DFT results

Ni2B [I4/mcm] / vdW-DF-cx (remark: doubtful: it includes the strain energy of another functional's geometry) / E_form: -0.33 eV per atom; vs experiment: formation enthalpy = -63.8 kJ/mol (tetragonal, 298 K)
PdNiSi [Amm2, no. 38] / GGA-PBEsol / E_form: -0.63 eV per atom
RuCoCu2 [P3m1, no. 156] / r²SCAN (remark: doubtful: it includes the strain energy of another functional's geometry) / E_form: 0.18 eV per atom
InGaAl4N6 [Cm, no. 8] / WC (remark: doubtful: it includes the strain energy of another functional's geometry) / E_form: -1.06 eV per atom
ordered Ge0.375Sn0.5Si0.125 [Cm, no. 8] / PET-MAD-S 1.6 (machine-learned potential) / E_form: 0.18 eV per atom
Ti8Mn4Be3Os [Pm-3m, no. 221] / PET-OMat-S (machine-learned potential) / E_form: -0.30 eV per atom
ordered Mg0.5Hg0.5Te [R3m, no. 160] / DFT-LDA (remark: doubtful: it includes the strain energy of another functional's geometry) / E_form: -0.47 eV per atom
In3GaTeSe3 [P3m1, no. 156] / vdW-DF2 (remark: doubtful: it includes the strain energy of another functional's geometry) / E_form: -0.40 eV per atom
wurtzite ZnO [P63mc] / PBE+D3(BJ) (remark: doubtful: it includes the strain energy of another functional's geometry) / E_form: -1.43 eV per atom; vs experiment: formation enthalpy = -350 kJ/mol (wurtzite, 300 K)
HfPt2S6 [P-31m, no. 162], 2D slab, 1 layer / SCAN (remark: doubtful: it includes the strain energy of another functional's geometry) / E_form: -0.87 eV per atom
NaLiTaNbO6 [R3] / GGA-PBE / E_form: -2.59 eV per atom
Pb3S2Se [I4/mmm, no. 139] / PET-OMAD-S (machine-learned potential) / E_form: -0.54 eV per atom
LiMg2Sn [Cm] / GGA-PBEsol (remark: doubtful: it includes the strain energy of another functional's geometry) / E_form: -0.12 eV per atom
Ag3Cr3Se2STe3 [Cm, no. 8] / DFT-LDA / E_form: -0.11 eV per atom
RuPdGeSi [P21, no. 4] / r²SCAN / E_form: -0.40 eV per atom
GaB2As3 [Cmc21] / PET-MAD-S 1.6 (machine-learned potential) / E_form: -0.11 eV per atom